DFT results

a-InGaO (In:Ga = 1:2), metal with a share of the trapped electrons at an O vacancy holding one H (charge -1; with two electrons trapped on metals)
functional: r2SCAN
remark: such values missed their lab check; a learned potential made the glass; some sites aren't minima in HSE06; some sites include a lasting rearrangement of the glass; most sites are probably less stable than at charge +1
mean absolute ⁷¹Ga quadrupolar coupling constant C_Q over 17 sites where that atom is Ga: 22.9 MHz
minimum magnitude of C_Q(⁷¹Ga) over 17 such Ga sites: 11.8 MHz
⁷¹Ga nuclear quadrupole coupling constant C_Q (largest absolute value, 17 sites with Ga in that position): 43.7 MHz
⁷¹Ga NMR C_Q magnitude spread (1σ, 17 sites where that atom is Ga): 9.6 MHz

amorphous In-Ga oxide (In:Ga = 1:5), nearest metal to an H on metal at interstitial H (charge -1)
functional: LAK on r2SCAN geometries
remark: such values missed their lab check; a learned potential made the glass; some sites include a lasting rearrangement of the glass; most sites probably have a lower form
mean absolute ⁷¹Ga quadrupolar coupling constant C_Q over 29 sites where that atom is Ga: 22.9 MHz
minimum magnitude of C_Q(⁷¹Ga) over 29 such Ga sites: 6.3 MHz
⁷¹Ga nuclear quadrupole coupling constant C_Q (largest absolute value, 29 sites with Ga in that position): 36.2 MHz
⁷¹Ga NMR C_Q magnitude spread (1σ, 29 sites where that atom is Ga): 9.8 MHz
mean ⁷¹Ga quadrupolar coupling strength C_Q (magnitude) over 14 sites bonded to 3 O and 1 H: 25.6 MHz
mean ⁷¹Ga quadrupolar coupling strength C_Q (magnitude) over 11 sites bonded to 4 O and 1 H: 21.9 MHz

amorphous mixed oxide of indium, gallium and zinc in the atomic proportions 1:1:2, metal atom (of those within 4 Å) whose 1s level changes most at interstitial H (charge +1)
functional: r2SCAN
remark: such values missed their lab check; a learned potential made the glass; some sites include a lasting rearrangement of the glass
⁷¹Ga nuclear quadrupole coupling constant C_Q (largest absolute value, 11 sites with Ga in that position): 27.5 MHz
⁷¹Ga NMR C_Q magnitude spread (1σ, 11 sites where that atom is Ga): 6.0 MHz